orthorhombic Zn3MnO4 (zinc manganese oxide) (Pmn21, no. 31) was studied in r2SCAN+U, where its rigidity modulus equals 36 GPa and its Young modulus equals 100 GPa. triclinic Mg3Ga8Se9S6 (P1, no. 1) was studied in r2SCAN meta-GGA, where its rigidity modulus equals 22 GPa and its Young modulus equals 55 GPa. rhombohedral TlCu3In6GeTeSe12 (R3, no. 146) was studied in r2SCAN+rVV10, where its rigidity modulus equals 16 GPa and its Young modulus equals 41 GPa. Within r2SCAN+rVV10, tetragonal Ba2SnSbO6 (P4/mmm, no. 123) is found to have a rigidity modulus of 87 GPa and a Young modulus of 218 GPa. AgBiS2 (R-3m) was studied in r2SCAN meta-GGA, where its rigidity modulus equals 18 GPa and its Young modulus equals 51 GPa. orthorhombic aluminum antimonate (Pbcn, no. 60) was studied in r2SCAN meta-GGA, where its rigidity modulus equals 150 GPa and its Young modulus equals 371 GPa. Within GGA-PBEsol, rhombohedral Sn7Sb2Te2 (R-3m, no. 166) is found to have a rigidity modulus of 26 GPa and a Young modulus of 66 GPa. Within r2SCAN+U, cubic Zn2Ni3O8 (zinc nickel oxide) (P4332, no. 212) is found to have a rigidity modulus of 55 GPa and a Young modulus of 149 GPa. Sb2Se3 (C2/m) was studied in r2SCAN+rVV10, where its rigidity modulus equals 18 GPa and its Young modulus equals 45 GPa. Within r2SCAN+U, monoclinic Na5Mn2AlF12 (sodium manganese aluminum fluoride) (P21/c, no. 14) is found to have a rigidity modulus of 29 GPa and a Young modulus of 74 GPa. MgBe4S5 (I-4) was studied in r2SCAN+rVV10, where its rigidity modulus equals 52 GPa and its Young modulus equals 130 GPa. trigonal SrMgZnSb2 (strontium magnesium zinc antimonide) (P3m1, no. 156) was studied in r2SCAN meta-GGA, where its rigidity modulus equals 27 GPa and its Young modulus equals 68 GPa. Within r2SCAN meta-GGA, hexagonal Na-Ba-Ca compound Na3BaCa3 (P-6m2, no. 187) is found to have a rigidity modulus of 8 GPa and a Young modulus of 21 GPa. trigonal GdAlTeO6 (P-31c, no. 163) was studied in r2SCAN meta-GGA, where its rigidity modulus equals 81 GPa and its Young modulus equals 208 GPa. Within r2SCAN+rVV10, orthorhombic TlGaO2 (thallium gallium oxide) (P212121, no. 19) is found to have a rigidity modulus of 26.4 GPa and a Young modulus of 70.8 GPa. triclinic Tl3InNb4O8F8 (P1, no. 1) was studied in r2SCAN+rVV10, where its rigidity modulus equals 22 GPa and its Young modulus equals 58 GPa. Within r2SCAN+U, hexagonal silver titanate (P63, no. 173) is found to have a rigidity modulus of 36 GPa and a Young modulus of 97 GPa. hexagonal Rh-Sn compound RhSn (P-62m, no. 189) was studied in r2SCAN meta-GGA, where its rigidity modulus equals 71 GPa and its Young modulus equals 184 GPa. Within r2SCAN+rVV10, rhombohedral Ca2Ti3O8 (calcium titanium oxide) (R-3m, no. 166) is found to have a rigidity modulus of 69 GPa and a Young modulus of 179 GPa. tetragonal AlRe2O6 (aluminum rhenium oxide) (P42/mnm, no. 136) was studied in r2SCAN meta-GGA, where its rigidity modulus equals 140 GPa and its Young modulus equals 360 GPa. Within r2SCAN meta-GGA, orthorhombic Sr2Rh3Ir2B4 (strontium rhodium iridium boride) (Cmmm, no. 65) is found to have a rigidity modulus of 93 GPa and a Young modulus of 232 GPa. Within r2SCAN meta-GGA, rhombohedral Zn6Mn5Ge3N14 (R3, no. 146) is found to have a rigidity modulus of 60 GPa and a Young modulus of 162 GPa. cubic LuAuSi (lutetium gold silicide) (F-43m, no. 216) was studied in r2SCAN meta-GGA, where its rigidity modulus equals 42 GPa and its Young modulus equals 112 GPa. cubic CsAgSiTe3 (P213, no. 198) was studied in r2SCAN+rVV10, where its rigidity modulus equals 6 GPa and its Young modulus equals 15 GPa.